| Crystal | Symmetry | Case | Theory | Ionization potential [eV] | expt. |
|---|---|---|---|---|---|
| fergusonite LaNbO4 | C2/c | (010) surface, 11.4 Å film | HSE06@PBE | 8.1 | - |
| wurtzite GaSb(10-10) surface | #186 | 3.7 Å thin film | PBEsol | 5.0 | GaSb (F-43m): ionisation energy = 4.76 eV |